We ran DFT (r2SCAN) on Mo diffusing by the vacancy mechanism in Ni2Al3 intermetallic (space group P-3m1, #164) (occupying the Al lattice site, associated with a missing Al atom) (remark: this method missed its lab check) and found that its activation energy of diffusion at a fixed vacancy concentration is 0.74 eV.
When Ge migration by the vacancy mechanism in ScAl (space group Pm-3m) (starting from Ge on Sc's site and a vacancy of Sc, whose lowest pair has Ge moved to Al's site) is calculated with DFT (r2SCAN) (remark: this method missed its lab check; an upper bound), the activation energy of diffusion at a fixed vacancy concentration is 0.71 eV.
We ran PBEsol on r²SCAN geometries on Ni migration by the vacancy mechanism in NbC (space group Fm-3m) (on Nb's site, paired with a vacancy of Nb) (remark: the same calculation in r2SCAN missed its lab check; the ideal crystal is unstable in this method; a lower path may be missing) and found that its activation energy of diffusion at a fixed vacancy concentration is 3.89 eV.
We ran PBEsol on r²SCAN geometries on Ag diffusing by the vacancy mechanism in Mo3Al intermetallic (space group Pm-3n, #223) (occupying the Mo lattice site, associated with a missing Mo atom) (remark: the same calculation in r2SCAN missed its lab check; an upper bound) and found that its activation energy of diffusion at a fixed vacancy concentration is 2.34 eV.
When Os diffusing by the vacancy mechanism in RuTi intermetallic (space group Pm-3m, #221) (occupying the Ti lattice site, associated with a missing Ti atom) is calculated with PBEsol on r²SCAN geometries (remark: the same calculation in r2SCAN missed its lab check; may not be converged with the cell's size; an upper bound), the activation energy of diffusion at a fixed vacancy concentration is 2.80 eV.
We ran DFT (r2SCAN) on Ir migration by the vacancy mechanism in Ru2Al3 (space group I4/mmm) (on Al's site, paired with a vacancy of Al) (remark: this method missed its lab check; an upper bound) and found that its activation energy of diffusion at a fixed vacancy concentration is 0.65 eV.
We ran DFT (r2SCAN) on Bi migration by the vacancy mechanism in CuAl2 (space group I4/mcm) (on Al's site, paired with a vacancy of Al) (remark: this method missed its lab check; an upper bound) and found that its activation energy of diffusion at a fixed vacancy concentration is 0.42 eV.
When In diffusing by the vacancy mechanism in nickel monoaluminide (space group Pm-3m, #221) (starting from In_Ni + V_Ni, lowest-energy pair with In moved to the Al site) is calculated with PBEsol on r²SCAN geometries (remark: the same calculation in r2SCAN missed its lab check; an upper bound), the activation energy of diffusion at a fixed vacancy concentration is 2.27 eV.